Computed values

| Compound | Symmetry | System | Method | Remark | Result |
|---|---|---|---|---|---|
| BaSi2 (barium disilicide) | P6/mmm, hexagonal | - | PBEsol+U | - | electronic density of states near the Fermi level (within about 0.2 eV) 0.583 states/eV per atom; average band velocity magnitude at E_F 5.671 10⁵ m/s |
| CoNiRuW | Pmmm, orthorhombic | (001) plane strained biaxially by +1% | WC | - | electronic density of states near the Fermi level (within about 0.2 eV) 0.725 states/eV per atom; average band velocity magnitude at E_F 2.742 10⁵ m/s; degree of spin polarisation around E_F -31.00 %; largest atomic spin magnetic moment 0.584 μB |
| Pt5Ta | C2/m, monoclinic | (001) plane strained biaxially by +1.5% | DFT-PBEsol | - | electronic density of states near the Fermi level (within about 0.2 eV) 0.682 states/eV per atom; strain energy per atom 7.862 meV/atom; mean in-plane normal stress in the tension-positive convention 5.347 GPa |
| RuCu | Pmma | - | DFT-PBEsol | doubtful | electronic density of states near the Fermi level (within about 0.2 eV) 0.952 states/eV per atom; average band velocity magnitude at E_F 2.974 10⁵ m/s |
| PdSb2 | Pnnm | - | optB86b-vdW | - | electronic density of states near the Fermi level (within about 0.2 eV) 0.394 states/eV per atom |
| V2Fe | P-3m1 | on the lattice of V2Ru | MS2 | - | electronic density of states near the Fermi level (within about 0.2 eV) 0.434 states/eV per atom |
| AlCu3 | Pmm2, orthorhombic | - | DFT-PBEsol | - | electronic density of states near the Fermi level (within about 0.2 eV) 0.282 states/eV per atom; average band velocity magnitude at E_F 9.047 10⁵ m/s; isotropically averaged Drude plasma energy 7.620 eV; directionally averaged resistivity–mean free path product 8.484 10⁻¹⁶ Ω m² |
| AlCu2Ti3 | P4/mmm, tetragonal | - | vdW-DF-cx | - | electronic density of states near the Fermi level (within about 0.2 eV) 1.028 states/eV per atom |
| CaLaMg2 | Fm-3m, cubic | - | MN12-L | - | electronic density of states near the Fermi level (within about 0.2 eV) 0.954 states/eV per atom; average band velocity magnitude at E_F 3.421 10⁵ m/s |
| AsCTi2 | P63/mmc, hexagonal | - | DFT-HSE06 | - | electronic density of states near the Fermi level (within about 0.2 eV) 0.507 states/eV per atom |
| ordered Zr2.5Ti0.5Sn | I4/mmm, tetragonal | - | DFT-HSE06 | - | electronic density of states near the Fermi level (within about 0.2 eV) 0.821 states/eV per atom |
| CaCuMg | I4mm, tetragonal | - | DFT (LDA) | doubtful | electronic density of states near the Fermi level (within about 0.2 eV) 0.528 states/eV per atom |
| Cu3Pt | Cmmm, orthorhombic | - | DFT-HSE06 | - | electronic density of states near the Fermi level (within about 0.2 eV) 0.229 states/eV per atom; average band velocity magnitude at E_F 9.412 10⁵ m/s |
| CN2Ta2V | Pm, monoclinic | - | DFT-PBEsol | - | electronic density of states near the Fermi level (within about 0.2 eV) 0.284 states/eV per atom; Hill shear modulus 160.0 GPa; Young's modulus E in the Hill approximation 406.1 GPa; isotropically averaged Drude plasma energy 3.568 eV; directionally averaged resistivity–mean free path product 17.75 10⁻¹⁶ Ω m²; ν_H 0.269 |
| Ni3S2 | R32 | - | DFT-HSE06 | - | electronic density of states near the Fermi level (within about 0.2 eV) 0.310 states/eV per atom |
| SiTa | Pnma, orthorhombic | uniaxial strain ε = -1% along [001] | LDA (VWN) | - | electronic density of states near the Fermi level (within about 0.2 eV) 0.543 states/eV per atom |
| GaLiNiSr | R3m, rhombohedral | - | M11-L | - | electronic density of states near the Fermi level (within about 0.2 eV) 0.718 states/eV per atom; average band velocity magnitude at E_F 3.476 10⁵ m/s |
| Al2CuNiPt2Ti2 | P-4m2, tetragonal | external pressure of 5 GPa | DFT-PBEsol | - | electronic density of states near the Fermi level (within about 0.2 eV) 0.630 states/eV per atom |
| Co2Mg3Nb3 | P-62m, hexagonal | - | DFT-r2SCAN | - | electronic density of states near the Fermi level (within about 0.2 eV) 0.674 states/eV per atom |
| NbS3Se3W2 | Cm, monoclinic | - | rVV10 | - | electronic density of states near the Fermi level (within about 0.2 eV) 0.354 states/eV per atom |
| AlCoRu | Cmcm, orthorhombic | - | DFT-HSE06 | - | electronic density of states near the Fermi level (within about 0.2 eV) 0.288 states/eV per atom; degree of spin polarisation around E_F -12.54 %; Hill shear modulus 97.72 GPa; Young's modulus E in the Hill approximation 248.1 GPa; largest atomic spin magnetic moment 2.297 μB; ν_H 0.269 |
| TaAs (tantalum arsenide) | P-62m, hexagonal | - | SG4 | - | electronic density of states near the Fermi level (within about 0.2 eV) 0.433 states/eV per atom |
| Sc2NiAs | Amm2 | -2% biaxial strain in the (001) plane | SCAN+rVV10 | - | electronic density of states near the Fermi level (within about 0.2 eV) 0.519 states/eV per atom; average band velocity magnitude at E_F 3.170 10⁵ m/s; strain energy per atom 11.99 meV/atom; mean in-plane normal stress in the tension-positive convention -4.772 GPa |
| In2Te | C2/m | - | DFT (LDA) | doubtful | electronic density of states near the Fermi level (within about 0.2 eV) 0.424 states/eV per atom |
| Ca3Cu2 | Immm, orthorhombic | - | DFT-r2SCAN | - | electronic density of states near the Fermi level (within about 0.2 eV) 0.705 states/eV per atom; isotropically averaged Drude plasma energy 4.435 eV; directionally averaged resistivity–mean free path product 14.80 10⁻¹⁶ Ω m² |
| Ru2Ta | I4/mmm, tetragonal | - | r2SCAN+SOC | - | electronic density of states near the Fermi level (within about 0.2 eV) 0.762 states/eV per atom; average band velocity magnitude at E_F 4.128 10⁵ m/s |
| ordered NbW0.5Mo0.5 | F-43m, cubic | - | DFT-HSE06 | - | electronic density of states near the Fermi level (within about 0.2 eV) 0.590 states/eV per atom; average band velocity magnitude at E_F 8.222 10⁵ m/s |
| TiV | P21/m | - | DFT-HSE06 | - | electronic density of states near the Fermi level (within about 0.2 eV) 1.095 states/eV per atom; average band velocity magnitude at E_F 2.722 10⁵ m/s |
| AlCaMg | P-62m, hexagonal | - | DFT-HSE06 | doubtful | electronic density of states near the Fermi level (within about 0.2 eV) 0.446 states/eV per atom |
| CaPbZn | P63mc, hexagonal | external pressure of 0.5 GPa | SG4 | - | electronic density of states near the Fermi level (within about 0.2 eV) 0.146 states/eV per atom |
| CNNbTa | Imm2, orthorhombic | - | DFT-r2SCAN | - | electronic density of states near the Fermi level (within about 0.2 eV) 0.578 states/eV per atom; average band velocity magnitude at E_F 3.150 10⁵ m/s; isotropically averaged Drude plasma energy 4.211 eV; directionally averaged resistivity–mean free path product 10.32 10⁻¹⁶ Ω m² |
| HfNbO6W | P1, triclinic | - | DFT (LDA) | - | electronic density of states near the Fermi level (within about 0.2 eV) 0.463 states/eV per atom |